Calculated properties

MgYAu2Zn2 (P-3m1); OFR2; electronic DOS in a window of about ±0.4 eV centered on the Fermi energy 0.459 states/eV per atom
(1 1 0) Ta8Ag surface (I4/mmm), thickness t = 13.6 Å; HSE; electronic DOS in a window of about ±0.2 eV centered on the Fermi energy 0.831 states/eV per atom
(1 1 0) ZrTi3Nb3 surface (P2_1/m), thickness t = 7.7 Å; r²SCAN; work function 3.56 eV
Ni9Hf4Ti5 (P31m); MACE-MPA-0 (machine-learned potential); elastic constant C44 34.20 GPa; maximum zone-centre vibrational frequency of the computational cell 223.8 1/cm; alloy formation enthalpy from the P31m parent compounds NiTi and NiHf 5.050 meV/atom; ν (Hill average) 0.396; isotropic aggregate VP 4.321 km/s; vt (polycrystal) 1.790 km/s
TiNbMo (P3m1); r²SCAN; electronic DOS in a window of about ±0.4 eV centered on the Fermi energy 1.074 states/eV per atom
KCaClBr2 (Cmcm); SevenNet-0 (machine-learned potential); G_Hill 8.84 GPa; Young's modulus E in the Hill approximation 22.67 GPa; ν (Hill average) 0.282; isotropic aggregate VP 3.197 km/s; vt (polycrystal) 1.760 km/s; elastic-constant Debye temperature TD 184.1 K
AlB2-type VB2 (P6/mmm), W substituting for V, 25% W; LAK; electronic DOS in a window of about ±0.4 eV centered on the Fermi energy 0.394 states/eV per atom
(10-11) NiCu surface (R-3m), thickness t = 4.3 Å; DFT-LDA; net spin moment 0.24 μB/atom
AgTeO3 (P21/m), Bi substituting for Te (6-fold site), 1 in 8; DFT-LDA (remark: doubtful: it includes the strain energy of another functional's geometry); energy of substitution 1.28 eV
(1 0 0) Pb3CdS4 surface (Imm2), thickness t = 8.1 Å; r²SCAN; EA 3.20 eV
Y5Si3 (I4/mcm), neutral N interstitial, 32-atom cell, Y-rich; r²SCAN; formation energy E_f -3.17 eV
Pb3Sn2HgSe6 (P-1), Sb substituting for Pb (site 2 of 2), 1 in 9; GGA-PBEsol; length of lattice vector a 4.216 Å; length of lattice vector b 8.407 Å; c-axis lattice parameter 9.498 Å; average bond length at the dopant site (6 nearest neighbors) 2.907 Å; ΔV/V (per-atom volumes) -0.332 %
ZrTi3PdAu (I4/mmm); HSE (remark: doubtful: it relaxed to a cell whose proportions differ from the given one's by over 8%); heat of formation -0.42 eV per atom
La2YSb2 (P4/mbm), neutral La vacancy defect (Vac_{La}), 30-atom supercell, referenced to the pure elements; optB88-vdW (remark: doubtful: it includes the strain energy of another functional's geometry); formation energy E_f 2.14 eV
(11-20) CeTi2O6 surface (P-31m), thickness t = 5.1 Å; GGA-PBEsol; calculated bandgap energy 1.56 eV [lab value: bulk CeTi2O6 (C2/m): band gap 2.7 eV]
SrPdAuAs2, (100) film, about 9 Å thick (on the ordered crystal's own axes), with Cd for the outermost Au; GGA-PBEsol; calculated bandgap energy 0.00 eV